Simulation summary

The band of the O-H stretch of OH bonded to Si (one mode per cell) at the reacting site after the step Mo(CO)6 → Mo(CO)5* + CO on hydroxylated α-cristobalite SiO2(101) (single silanols, 4.9 OH/nm²) (1.6 nm² per periodic cell) was studied in GGA-PBEsol (remark: such values missed their lab check in r2SCAN+rVV10; the product may have lower forms), where its harmonic wavenumber equals 3744 cm^-1.
an isolated pair of neutral F and Mg atoms (lowest electronic state found, relative to the separate atoms) was studied in scalar-relativistic ωB97M-V (remark: not checked against measurements; the basis may hold a barely bound electron too tightly), where its interatomic potential at 0.125 Å equals 5767.7 eV.
the pre-reaction complex of the gas-phase ligand exchange GaF3 + Si2H6 → GaHF2 + SiH3SiH2F (spin singlet) was studied in ωB97X-D3(BJ), where its S − ΣS(free reactants) at 298 K, 1 bar equals -133.0 J/(mol K), its Ga–Si bond length (additional bond between the reactants) equals 2.94 Å, its MBO of the extra Ga–Si bond between the two reactants equals 0.14 and its Hirshfeld partial charge summed over the first reactant's atoms equals -0.20 e.
Within r²SCAN + a Boltzmann size-effect model, Li2AgIn [F-43m, #216] ((001) single crystal, transport along [110], fully diffuse surface scattering (p = 0)) (remark: not checked against measurements; its bulk resistivity comes from a calculation that missed its lab check) is found to have an electrical resistivity at T = 295 K for a square cross-section interconnect line with 5 nm width of 27.9 micro-ohm cm, an electrical resistivity at T = 295 K for a square cross-section interconnect line with 10 nm width of 17.6 micro-ohm cm and an electrical resistivity at T = 295 K for a square cross-section interconnect line with 20 nm width of 12.4 micro-ohm cm.